Formula; Symmetry; System; Theory; Remark; Substitution energy [eV]
Li7Sn2; Cmmm; Cd substituting for Sn (next to 14 Li), 1 in 8; GGA-PBE; doubtful: it includes the strain energy of another functional's geometry; 1.36
rhombohedral SrHfC3N6; R3, rhombohedral; La replacing Sr (La_Sr), 1 of 4 replaced; GGA-PBE; doubtful: it includes the strain energy of another functional's geometry; 1.27
orthorhombic Ga4P2AsSb; Amm2, orthorhombic; Ge replacing As (Ge_As), 1 of 4 replaced; r2SCAN meta-GGA; -; 1.12
monoclinic InGa2Al2As5; Cm, monoclinic; Zn replacing Ga (Zn_Ga) (site 1 of 2), 1 of 6 replaced; r2SCAN+D3(BJ); doubtful: it includes the strain energy of another functional's geometry; 0.71
orthorhombic MgCd2ZnTe4; Amm2, orthorhombic; Sb replacing Te (Sb_Te) (next to 2 Cd, 1 Mg and 1 Zn), 1 of 16 replaced; GGA-PBEsol; -; 1.73
monoclinic Pb2Bi2Te5; Cm, monoclinic; Sn replacing Bi (Sn_Bi) (site 2 of 2), 1 of 8 replaced; GGA-PBEsol; -; 0.09
Cd5S4Se; Cm; In substituting for Cd (site 3 of 5), 1 in 15; GGA-PBEsol; -; 0.70
infinite-layer CaCuO2; -; Bi replacing Cu (Bi_Cu), 1 of 8 replaced; r2SCAN meta-GGA; -; 1.16
NbSiC2; P3m1; N substituting for C (site 5 of 6), 1 in 18; r2SCAN meta-GGA; -; -1.29
tetragonal GeCS4; I-4, tetragonal; In replacing Ge (In_Ge), 1 of 5 replaced; r2SCAN meta-GGA; -; 0.43
La3Sn4; P21/m; Ge substituting for Sn (next to 7 La and 2 Sn), 1 in 16; MACE-MPA-0 (machine-learned potential); -; -0.02
chalcopyrite ZnSiAs2; I-42d; Al substituting for Si, 1 in 8; GGA-PBEsol; -; -0.02
D022 TiAl3; -; Nb replacing Ti (Nb_Ti), 1 of 9 replaced; r2SCAN meta-GGA; -; -0.18
triclinic Sb4Se3Te3; P-1, triclinic; Sn replacing Sb (Sn_Sb) (next to 2 Se and 4 Te), 1 of 12 replaced; PBE+D3(BJ); -; -0.25
YSc2N3; P-3m1; Ti substituting for Y, 1 in 6; PET-OMAD-S (machine-learned potential); -; -0.23
In2Al3P4As; Cm; Cd substituting for In, 1 in 6; GGA-PBEsol; -; 1.02
Zr2AlC MAX phase; P63/mmc; Cl substituting for C, 1 in 8; MACE-MPA-0 (machine-learned potential); -; 1.30
orthorhombic MgCdZn2O4; Amm2, orthorhombic; Sn replacing Cd (Sn_Cd), 1 of 4 replaced; MS2; doubtful: it includes the strain energy of another functional's geometry; -0.53
rhombohedral SrHfSb2; R-3m, rhombohedral; Si replacing Sb (Si_Sb), 1 of 14 replaced; GGA-PBEsol; -; 1.03
SnGe2SeTe2; Cm; Ga substituting for Ge (site 1 of 2), 1 in 8; DFT-LDA; doubtful: it includes the strain energy of another functional's geometry; -0.35
cubic PdSbTe; P2_13, cubic; Co replacing Pd (Co_Pd), 1 of 8 replaced; GGA-PBE; -; 0.63
L12 TaCo3; -; Nb replacing Ta (Nb_Ta), 1 of 8 replaced; GGA-PBE; doubtful: it includes the strain energy of another functional's geometry; 0.24
zinc-blende GaN; F-43m; P substituting for N, 1 in 16; GGA-PBEsol; doubtful; 2.14
monoclinic Ge2Si3; C2/m, monoclinic; Sb replacing Ge (Sb_Ge) (next to 4 Ge), 1 of 12 replaced; PBE+rVV10L; doubtful: it includes the strain energy of another functional's geometry; 0.98